Calculated properties

We ran HSE06 on a neutral Ga-on-Si antisite (3-fold site) in Y3GaSi3 [Imm2] (35-atom cell) and found that its density of states within about 0.4 eV of the Fermi level is 0.358 states/eV per atom.
We ran PBEsol on a neutral native silver interstitial (Ag$_{i}$) in tetragonal Ag$_5$Y$_4$Mg [#123] (40-atom simulation cell) and found that its density of states within about 0.4 eV of the Fermi level is 0.692 states/eV per atom.
When BaPd5Au7 [C2] is calculated with HISS, the density of states within about 0.4 eV of the Fermi level is 0.253 states/eV per atom.
We ran PBEsol+D3(BJ) on orthorhombic Ga$_2$InSb$_3$ [#20] and found that its density of states within about 0.4 eV of the Fermi level is 0.437 states/eV per atom.
When monoclinic In$_3$Ag$_8$Sr$_3$ [#12] is calculated with PBEsol, the density of states within about 0.4 eV of the Fermi level is 0.448 states/eV per atom.
We ran rVV10 on monoclinic In3BiSSeTe4 [Cm, #8] and found that its density of states within about 0.4 eV of the Fermi level is 0.404 states/eV per atom and its energy of mixing from In4SSeTe4 and Bi4SSeTe4 in the Cm structure is 2.932 meV/atom.
When neutral interstitial oxygen (O$_{i}$) in tetragonal AlGaAg$_6$ [#123] (32-atom simulation cell) is calculated with HSE06, the density of states within about 0.4 eV of the Fermi level is 0.235 states/eV per atom.
When orthorhombic Al$_4$Mo$_{11}$Nb [#38] is calculated with r2SCAN, the density of states within about 0.4 eV of the Fermi level is 0.396 states/eV per atom.
When LaFeCoB2 [I-4m2] is calculated with r2SCAN+rVV10 (remark: doubtful: the average over energy may be far from the value at the Fermi level itself, and can even change the other way), the density of states within about 0.4 eV of the Fermi level is 0.547 states/eV per atom.
When a neutral Ru vacancy in MgSc2Ru4Al [P4/mmm] (32-atom cell) is calculated with PBEsol, the density of states within about 0.4 eV of the Fermi level is 0.986 states/eV per atom.
When rhombohedral AlZn$_8$Mg$_3$ [#160] is calculated with r2SCAN, the density of states within about 0.4 eV of the Fermi level is 0.277 states/eV per atom.
When triclinic Sn$_4$AuAg$_9$ [#2] (near configuration) is calculated with HSE06, the density of states within about 0.4 eV of the Fermi level is 0.263 states/eV per atom.
We ran rev-vdW-DF2 on silver at the gold position (Ag$_{Au}$) in rhombohedral AuCo$_2$Si$_4$ [#166] (substitution level 1/4) and found that its density of states within about 0.4 eV of the Fermi level is 0.385 states/eV per atom.
We ran r2SCAN on FeCo3 [Pm-3m] and found that its density of states within about 0.4 eV of the Fermi level is 0.704 states/eV per atom, its spin polarisation near the Fermi level is -65.63 % and its largest spin moment on one atom is 2.870 μB.
When tin at the silicon position (Sn$_{Si}$) in B20 NiSi (substitution level 1/16) is calculated with HSE12, the density of states within about 0.4 eV of the Fermi level is 0.227 states/eV per atom.
We ran r2SCAN+SOC on a neutral Pt vacancy (10-fold site) in MoPt2Si3 [Pmc21] (24-atom cell) and found that its density of states within about 0.4 eV of the Fermi level is 0.250 states/eV per atom.
We ran GAM on tetragonal Rh$_2$MoMg [#123] and found that its density of states within about 0.4 eV of the Fermi level is 0.728 states/eV per atom.
When scandium at the tungsten position (Sc$_{W}$) in orthorhombic WP$_2$ [#36] (substitution level 1/12) is calculated with r2SCAN, the density of states within about 0.4 eV of the Fermi level is 0.210 states/eV per atom.
When indium at the nickel position (In$_{Ni}$) in awaruite (FeNi$_3$) (8.33% In-doped) is calculated with PBEsol, the density of states within about 0.4 eV of the Fermi level is 0.973 states/eV per atom, the spin polarisation near the Fermi level is -61.83 %, the net spin moment of the cell is 17.93 μB and the largest spin moment on one atom is 2.853 μB.
We ran r2SCAN on oxygen at the nitrogen position (O$_{N}$) (6-fold site) in monoclinic SrN [#12] (substitution level 1/16) and found that its density of states within about 0.4 eV of the Fermi level is 0.429 states/eV per atom.
We ran PBEsol on aluminum at the germanium position (Al$_{Ge}$) in tetragonal GaMnGe [#129] (substitution level 1/8) and found that its density of states within about 0.4 eV of the Fermi level is 0.544 states/eV per atom, its spin polarisation near the Fermi level is -33.20 %, its net spin moment of the cell is 14.64 μB and its largest spin moment on one atom is 1.940 μB.
When zinc at the gold position (Zn$_{Au}$) in auricupride (Cu$_3$Au) (substitution level 1/8) is calculated with LDA, the density of states within about 0.4 eV of the Fermi level is 0.297 states/eV per atom.
We ran HSE06 on oxygen at the carbon position (O$_{C}$) (site 2 of 8) in rhombohedral NbTaC$_2$ [#160] (12.5% O-doped) and found that its density of states within about 0.4 eV of the Fermi level is 0.286 states/eV per atom.
When As substituting for Ti (site 2 of 2) in D024 TiPd3 [P63/mmc] (8.33% As) is calculated with PBEsol (remark: doubtful: the average over energy may be far from the value at the Fermi level itself, and can even change the other way), the density of states within about 0.4 eV of the Fermi level is 0.419 states/eV per atom.